Computed values

[r2SCAN+rVV10] CrAt₃ (space group No. 163): mean atomic volume = 37.1 Å3/atom
[rev-vdW-DF2] GeH₃Cl (space group No. 36): mean atomic volume = 16.2 Å3/atom